DFT results

Calculations on monoclinic (P21/c) Hf0.5Zr0.5O2 with Eu on 6.25% of the cation sites and compensating vacancies on 1.56% of the O sites (stress-free, one quasi-random Hf15Zr15Eu2O63 cell) with r2SCAN+rVV10 yield a mean strain-clamped static permittivity, electronic plus ionic of 18.4, a lowest principal low-frequency permittivity at constant strain, electronic plus ionic of 15.3, a middle principal static relative permittivity at fixed strain of 19.2 and a largest principal static dielectric constant at fixed strain of 20.6. With HSE06 on r2SCAN geometries, we obtain for an H atom (neighbours In at 1.81 Å (which has 5 O), In at 1.99 Å (5 O); nearest O at 2.65 and 2.88 Å) at an O vacancy holding one H (charge +1; as H on metal; the missing O was bonded to 3 In; nearest metals In at 2.0 Å, In at 2.2 Å, In at 2.5 Å, Ga at 3.4 Å and In at 3.4 Å) in indium gallium oxide (amorphous, 1 In per 1 Ga) (remark: such values missed their lab check, which had only other elements; a learned potential made the glass) a ²H C_Q of 0.070 MHz and a quadrupolar asymmetry of 0.15. Calculations on an O atom (bonded to Mo, and to Ru of the surface; one of 2 alike) of intact adsorbed MoO2Cl2 on bare Ru(0001) (coverage 0.99 per nm²) with RPBE ΔSCF on r2SCAN+rVV10 geometries (remark: its lab check passed, but had no case like this; partly dissociated, with a bond stretched by over 18%; at best metastable, as a reacted form is lower) yield a binding energy of the O 1s photoemission line (zero at the Fermi level, calibrated using one measured line) of 529.86 eV. With DFT-r2SCAN, we obtain for F on O's site in amorphous InGaZnO4 (at an O site originally bonded to Zn at 1.92 Å, Zn at 1.95 Å, In at 2.09 Å, Zn at 2.22 Å, Fermi level at the conduction band minimum, against ½F2 and ½O2) (remark: a learned potential made the glass; not checked against measurements; one site in one model) an E^f (q = +1) of -1.30 eV. With rev-vdW-DF2, we obtain for AlH₂F(a) → AlHF(a) + H(a) on IrAl(110)-Al/Ir a stretched Al-H bond length in the TS geometry (bond breaking) of 2.74 Å, a magnitude of the imaginary frequency at the transition state in the rigid-slab approximation of 412 1/cm, a total net Bader charge of the adsorbed species in the TS geometry of 0.92 e and a zero-point energy contribution to the forward activation barrier of -0.06 eV. With optB86b-vdW, we obtain for a bilayer of α-In2Se3-type Ga2S3 (fourfold side up) on α-In2Se3-type Ga2S3 (fourfold side down) sliding from AbBcA BaCcB to AbBcA CbAaC stacking (sites lettered from the bottom, anions in capitals) (remark: not checked against measurements) a lattice parameter fixed to that of the isolated monolayer of 3.610 Å, a Δ(V_vac,top − V_vac,bottom) of -67.6 mV, a switchable out-of-plane polarization P_2D (half the absolute change in dipole per area) of 0.299 pC/m, a second-order 2D elastic constant C11 of a single sheet of 103.8 N/m and a second-order 2D elastic constant C12 of a single sheet of 41.6 N/m. Calculations on monoclinic Hf₀.₅Zr₀.₅O₂, space group P21/c, doped with magnesium (6.25% of cation sites) and containing 3.12% compensating oxygen vacancies (clamped to the polar phase's (111) plane at 0% biaxial strain, in its own lowest orientation, one quasi-random Hf15Zr15Mg2O62 cell) with r2SCAN+rVV10 (remark: not checked against measurements; the monoclinic phase is strongly distorted) yield a shortest edge length of the pseudo-cubic unit cell of 5.078 Å, a bpc (apc ≤ bpc ≤ cpc) of 5.145 Å and a longest pseudocubic lattice parameter of 5.325 Å. Calculations on the band of the antisymmetric N-C stretch of CH3 bonded to N (mixed with the rock of CH3 bonded to N; the higher in wavenumber of 2 such; one mode per cell) at the reacting site before the step O-Hf(C5H5)(NMe2)2* → O-HfH(C5H5)(NMe2)* + MeN=CH2 (earlier: HfCp(NMe2)3 binds at O-H and loses NMe2 as HNMe2) on α-cristobalite SiO2(101) with 4.9 single silanols per nm² (1.6 nm² cell) with r2SCAN+rVV10 yield an average interatomic distance in the bonds that stretch of 1.450 Å, an interatomic force constant along the bond axis, from the Cartesian Hessian of 20.2 eV/Å² and a weight of the assigned motion in the band of 50 %. Calculations on interstitial Si inside the layer in free-standing monolayer 2H-MoTe2 with DFT-HSE06 (remark: not checked against measurements) yield a binding energy of the free neutral atom to the sheet (positive if bound) of 3.64 eV. Calculations on an iron interstitial defect in wurtzite gallium nitride (P6₃mc, hexagonal) (in its lowest form at each charge) with HSEsol (remark: not checked against measurements) yield a trace of the relaxation volume tensor for q = +2, EF at the VBM of 12.1 Å^3, a V_rel (q = +2, EF = CBM) of 23.9 Å^3, a ∂E^f/∂ε_biax, (001) plane, tensile ε > 0, q = +2, EF = VBM of -324 meV/%, a dE_f/dε for uniaxial stress ∥ [100] (ε > 0 in tension, q = +2, EF = E_VBM, min. over orientations) of -119 meV/% and a strain coefficient of the formation energy (tension positive) for uniaxial loading along [100] with free lateral relaxation, most positive over orientations, charge +2, Fermi level at EV of -103 meV/%. Calculations on Nb7Ru6B8 (P6/m) (r2SCAN structure) with LAK + Boltzmann transport with a constant mean free path (remark: not checked against measurements) yield a transverse orbital magnetoresistance Δρ/ρ at Bλ = 100 T nm (averaged over three axes) of 3.5 %, a transverse orbital magnetoresistance Δρ/ρ at Bλ = 1000 T nm (averaged over three axes) of 92 %, an orbital Δρ∥/ρ0 averaged over three axes at Bℓ = 100 T·nm of 1.5 % and an orbital Δρ∥/ρ0 averaged over three axes at Bℓ = 1000 T·nm of 26 %. With rev-vdW-DF2 on r2SCAN+rVV10 geometries, we obtain for single Al atom on freestanding pristine monolayer 1T-HfS₂ (remark: not checked against measurements; may not be converged) a permeation barrier across the sheet, referenced to the landing site of 3.40 eV. Calculations on the reaction C2H2* → CHC* + H* on Ru/Si-terminated CsCl-type RuSi(110) with harmonic transition-state theory on RPBE//rev-vdW-DF2 yield a base-10 logarithm of the forward reaction rate constant in s⁻¹ at 200 °C of 1.7, a base-10 logarithm of the forward reaction rate constant in s⁻¹ at 300 °C of 3.9, a base-10 logarithm of the forward reaction rate constant in s⁻¹ at 400 °C of 5.4, a log₁₀(k_−1/s⁻¹), reverse step, per site with θ = 1 for each reacting adsorbate, T = 300 °C of 5.7 and a log10 of the reactive uptake coefficient per gas-surface collision at T = 300 °C of -4.3. With DFT-r2SCAN, we obtain for interstitial H in non-crystalline Ga₂O₃ (180-atom sample no. 5, Fermi level at the conduction band minimum, against ½H2) (remark: a learned potential made the glass; the activation energy is too high, to judge by measurements) an E_f + Em (lowest formation energy, long-range migration barrier), q = +1 of 0.97 eV. With DFT-PBEsol, we obtain for a carbon interstitial defect in dihafnium silicide (I4/mcm, tetragonal) (remark: not checked against measurements) a formation energy relative to the most stable C site in the extreme Hf-rich limit, where a native defect has zero formation energy of 1.93 eV, a formation energy relative to the most stable C site in the extreme Si-rich limit, where a native defect has zero formation energy of 0.00 eV and a relative formation energy of C (most stable site = 0) at chemical potentials midway between the two limits of 0.00 eV. Calculations on the Ru_6 cluster on a 1T-HfS₂ monolayer (unreacted with the surface) with HSE06+D3(BJ)//r2SCAN+rVV10 (remark: the same calculation in r2SCAN+rVV10 missed its lab check; a larger cell may hold a lower, longer shape; rests on an intact structure that is metastable against reacting with the surface; the flat form isn't level) yield an energy of the heaped or upright form less the flat-lying form of 0.04 eV. With LAK + Boltzmann transport with a constant mean free path, we obtain for CaNi2As2 (I4/mmm) (r2SCAN structure) (remark: the same calculation in r2SCAN missed its lab check) a 295 K Hall concentration (unsigned, from the mean Hall coefficient) of 6.29 ×10²² cm⁻³ and a carrier Hall mobility normalised to a mean free path of 1 nm at 295 K of 0.805 cm²/Vs. Calculations on the intermediate in the aqueous cleavage of the Si-C bond of Si(OH)3-CH2SiH3 (a cluster model of SiC or SiCO) by F⁻ (no further explicit waters, etchant at 1 mol/L, associative path; at this point: adduct) with B3LYP-D4/C-PCM yield a Si-C bond distance (bond to the leaving group) of 1.887 Å, a Si–F bond distance (new bond) of 1.812 Å and a ∠(new ligand–central atom–leaving group) of 90 deg. Calculations on ScNi2Ga (Fm-3m) with DFT-r2SCAN (remark: not checked against measurements) yield a ρ₀ × λ, isotropic constant electron mean free path of 8.72 ×10⁻¹⁶ Ω m². With RPBE//rev-vdW-DF2, we obtain for the reaction C2H2* → 2 CH* on Ir(111) precovered with 7.8 CH per nm² (1.03 nm² cell) (remark: the barrier may be too high, as the path starts above the reactants' lowest state; the clean surface's value is doubtful) a transition-state destabilisation relative to the clean surface, both energies referenced to the gas (positive = less stable) of 1.50 eV. With r2SCAN+rVV10, we obtain for the reaction NH2(surface) + 1/2 Br2(g) → Br(surface) + 1/2 N2(g) + H2(g) on structurally rearranged NH₂- and NH-functionalized amorphous Si₃N₄ with bromine in place of 0.9 NH₂ groups per square nanometer (1.16 nm² cell) (remark: not checked against measurements; its edge-sharing tetrahedra may be unusually reactive; one patch of a glass that a learned potential made) an average ΔE of reaction over the coverage range from zero to the present coverage of -0.05 eV. With LAK on r2SCAN geometries, we obtain for a Zn atom (bonded to 5 O; 3.69 Å from the defect) at an O vacancy holding two H (charge 0; as two H on metals; the missing O was bonded to 1 Ga and 3 Zn; nearest metals Ga at 1.9 Å, Zn at 2.0 Å, Zn at 2.0 Å, Zn at 2.3 Å and Ga at 3.4 Å) in amorphous In-Ga-Zn-O (In:Ga:Zn = 1:3:6) (remark: such values missed their lab check; a learned potential made the glass) a QCC C_Q for Zn-67 of 15.2 MHz. With r2SCAN+rVV10, we obtain for wurtzite Al₀.₇₅Sc₀.₂₅N with 4.17% of the anions replaced by As (stress-free, one quasi-random Al36Sc12N46As2 cell) a mean atomic charge of Al from Bader analysis of 2.49 e, a mean atomic charge of Sc from Bader analysis of 1.88 e, a mean atomic charge of N from Bader analysis of -2.34 e and a mean atomic charge of As from Bader analysis of -2.11 e. With RPBE ΔSCF on r2SCAN+rVV10 geometries, we obtain for a surface Si atom (bonded to 2 Si and 4 Ti, and to N of the adsorbate; level with the adsorbate-free surface's top heavy atom) beside intact adsorbed pyridine on clean C54 TiSi₂(001) surface (coverage 0.64 per nm²) (remark: its lab check passed, but had no case like this; the thin slab distorts; the surface is metastable, as it has a lower form) a binding energy of the Si 2p3/2 photoemission line (zero at the Fermi level, calibrated using one measured line) of 99.64 eV and a silicon 2p3/2 core-electron binding energy shift (ΔCEBE) from the same level in the substrate of 0.56 eV. Calculations on electron-impact ion-pair formation from gas-phase Si₂H₅Cl producing SiH₂Cl⁻ and SiH₃⁺ (parent molecule: chlorodisilane) with ωB97M-V//ωB97X-D3(BJ) (remark: not checked against measurements) yield a reaction threshold energy from thermochemistry at 0 K of 9.33 eV. With r2SCAN+rVV10, we obtain for the band of the C-C stretch of CH bonded to two C (mixed with the bend of CH bonded to two C; the highest in wavenumber of 3 such; 2 modes per cell) at the reacting site after the step aniline → NHPh* + H* (aniline dissociates at a bond to H) on clean Cu(111) (0.9 nm² cell) (remark: not checked against measurements; the product may have lower forms) an IR intensity per cell from the dynamic dipole normal to the surface of 2.1 km/mol. With r2SCAN+rVV10, we obtain for wurtzite GaN with Li on 4.17% of the cation sites and Zr on 8.33% of the cation sites (stress-free, one quasi-random Ga42Zr4Li2N48 cell) an average volume per cation of 23.27 Å^3, a c/a axial ratio of 1.616 and a mean wurtzite internal parameter u of 0.3786. Calculations on a Ga atom (neighbours O at 1.83, 1.83, 1.90 and 1.90 Å; nearest metal Zn at 3.07 Å; 7.18 Å from the defect) at an O vacancy holding one H (charge 0; as H on metal; the missing O was bonded to 1 Ga and 3 Zn; nearest metals Zn at 2.0 Å, Zn at 2.0 Å, Ga at 2.0 Å, Zn at 2.1 Å and Zn at 3.6 Å) in gallium zinc oxide (amorphous, 1 Ga per 1 Zn) with LAK on r2SCAN geometries (remark: a learned potential made the glass; this form is never the stable one in HSE06) yield a s-channel spin population in the atom's projector augmented-wave sphere of 0.005 electrons, a p-projected spin density integrated over the atomic PAW sphere of 0.005 electrons and a l = 2 spin population in the atom's PAW augmentation sphere of 0.001 electrons. With PBEsol + Boltzmann transport with a constant relaxation time, we obtain for V₃GeN (Cmcm, orthorhombic) (r2SCAN structure, axes a < c < b) (remark: the same calculation in r2SCAN missed its lab check on Hall coefficients for a constant mean free path; a lower, magnetic state may exist; a component's sign depends on the scattering that is assumed) an ordinary Hall coefficient for B ∥ a and ωcτ ≪ 1 at 295 K (RH < 0 for electrons) of -0.823 ×10⁻¹⁰ m³/C, an ordinary Hall coefficient R0 at 295 K in a weak field parallel to b (negative for electron-like carriers) of -1.44 ×10⁻¹⁰ m³/C, a normal Hall coefficient at 295 K in a weak magnetic field parallel to c (negative for n-type conduction) of -4.77 ×10⁻¹⁰ m³/C and an ordinary RH at 295 K (low-field limit, directional average, negative if electron-like) of -2.34 ×10⁻¹⁰ m³/C. With scalar-relativistic r2SCAN, we obtain for the F–Mg pair (neutral atoms, isolated) (lowest electronic state found, spin-unrestricted) a number of spin-up minus spin-down electrons with the atoms 0.1 Å apart of 3, a number of spin-up minus spin-down electrons with the atoms 0.15 Å apart of 1, a number of spin-up minus spin-down electrons with the atoms 0.2 Å apart of 1, a number of spin-up minus spin-down electrons with the atoms 0.25 Å apart of 1, a number of spin-up minus spin-down electrons with the atoms 0.3 Å apart of 3 and a number of spin-up minus spin-down electrons with the atoms 0.35 Å apart of 3. With HSE06 ΔSCF on r2SCAN+rVV10 geometries, we obtain for a C atom (bonded to 2 C and Bi; one of 3 alike) of gaseous triphenylbismuth (BiPh3) (isolated molecule) (remark: its lab check passed, but lacked some of these elements) a C 1s ionization potential (IP, relative to vacuum, aligned to one experimental line) of 289.31 eV and a C 1s CLS relative to C coordinated to 4 H in an isolated CH₄ molecule of -1.53 eV. With ωB97M(2)//PBE0-D3(BJ), we obtain for the gas-phase reaction RuH2(PF3)4 → RuH2(PF3)3 + PF3 (remark: the same calculation in ωB97M-V missed its lab check) a ΔHr(T = 298 K) of 198.8 kJ mol⁻¹.